DFT results

Calculations on a surface Al atom (bonded to 6 O; 1.6 Å below the adsorbate-free surface's top heavy atom) beside reacted HF (split into F (on Al) and H (on O)) on hydroxylated α-Al₂O₃(11̄02) surface with 4.1 terminal and 4.1 bridging OH groups per nm² (surface coverage 0.82 nm⁻²) with r2SCAN on r2SCAN+rVV10 geometries (remark: other products may be lower) yield a Bader charge of Al (ground state) of 2.51 e and a Bader charge of Al (with the core hole, counting its charge) of 2.97 e.